DFT results

GeSb2S4, nanosheet, two layers, turned 180°, S over Ge by DFT-LDA (remark: doubtful) → vacuum work function 5.99 eV
C, nanosheet, two layers, parallel, C over C by rev-vdW-DF2 (remark: doubtful) → vacuum work function 4.43 eV
SnSTe, nanosheet, two layers, parallel, Te over Te by r2SCAN+D3(BJ) (remark: doubtful) → vacuum work function 5.74 eV
HfSTe, sheet, two layers, turned 180°, Te over S by optB86b-vdW (remark: doubtful) → vacuum work function 4.96 eV
MoSTe, nanosheet, two layers, parallel, Te over Mo by DFT-LDA (remark: doubtful) → vacuum work function 5.90 eV
FeBr2, nanosheet, two layers, turned 180°, Br over a deeper Br by DFT-LDA → vacuum work function 5.38 eV
CrPI, sheet by rSCAN (remark: doubtful) → vacuum work function 4.71 eV
GeSe2, nanosheet, two layers, turned 180°, Se over a deeper Se by PBE+D3(BJ) → vacuum work function 5.52 eV
TaS2, sheet, two layers, parallel, S over S by r2SCAN+rVV10 → vacuum work function 5.14 eV
ScGe2SbS5, nanosheet, two layers, turned 180°, S over S by r2SCAN+rVV10 (remark: doubtful) → vacuum work function 6.52 eV
Al2GeI2, nanosheet, two layers, turned 180°, I over I by PBE+D3(BJ) → vacuum work function 4.49 eV
CoO2, nanosheet, two layers, parallel, O over O by r2SCAN+rVV10 → vacuum work function 8.10 eV
TaSSe, nanosheet, two layers, parallel, Se over S by PBE+D3(BJ) (remark: doubtful) → vacuum work function 5.71 eV
HfSeTe, nanosheet, two layers, parallel, Te over Hf by DFT-LDA (remark: doubtful) → vacuum work function 5.17 eV
NbSSe, nanosheet, two layers, parallel, Se over S by PBE+D3(BJ) (remark: doubtful) → vacuum work function 5.87 eV
GeSb2Se4, nanosheet, two layers, parallel, Se over Ge by rev-vdW-DF2 (remark: doubtful) → vacuum work function 5.79 eV
TiSe2, sheet by DFT-LDA (remark: doubtful) → vacuum work function 5.58 eV
ZnAl2S4, nanosheet by PBE+D3(BJ) (remark: doubtful) → vacuum work function 3.25 eV
HgGeSe2, nanosheet, two layers, turned 180°, Se over Hg by GGA-PBEsol (remark: doubtful) → vacuum work function 5.59 eV
NbOS, sheet, two layers, turned 180°, O over S by GGA-PBE (remark: doubtful) → vacuum work function 6.02 eV
PtNiSe2, nanosheet, two layers, parallel, Se over Ni by optB88-vdW (remark: doubtful) → vacuum work function 5.13 eV
SiTe2, nanosheet, two layers, turned 180°, Te over Si by PBE+D3(BJ) → vacuum work function 4.70 eV
NbS2, sheet, two layers, parallel, S over S by DFT-LDA → vacuum work function 6.34 eV
In2GaSe4, nanosheet, two layers, turned 180°, Se over In by rev-vdW-DF2 (remark: doubtful) → vacuum work function 4.39 eV
GeBi2SeTe3, sheet, two layers, turned 180°, Te over Bi by GGA-PBEsol (remark: doubtful) → vacuum work function 4.21 eV
AuInSe2, nanosheet, two layers, parallel, Au over Se by PBE+D3(BJ) (remark: doubtful: the k-mesh, or the interpolation on it, may be too coarse) → vacuum work function 4.47 eV
MnS2, nanosheet, two layers, parallel, S over S by PBE+D3(BJ) → vacuum work function 5.69 eV
ZrTe2, nanosheet, two layers, turned 180°, Te over Te by DFT-LDA → vacuum work function 5.15 eV
Cd2PCl, nanosheet, two layers, turned 180°, Cd over Cl by PBE+D3(BJ) (remark: doubtful) → vacuum work function 4.53 eV
GeSb2Te4, nanosheet, two layers, parallel, Te over a deeper Te by rev-vdW-DF2 (remark: doubtful) → vacuum work function 4.41 eV
Ge2P2Te, nanosheet by PBE+D3(BJ) → vacuum work function 4.87 eV
GeSc2Se2Te2, nanosheet, two layers, turned 180°, Se over Te by HSE06 hybrid DFT (remark: doubtful: the step to a band edge, which was taken from another method's bands, may not hold here) → vacuum work function 5.62 eV